Mg2CoPtSb2 (P-4m2) by r²SCAN-L (remark: doubtful) -> energy of mixing from MgCoSb and MgPtSb in the F-43m structure -11.53 meV/atom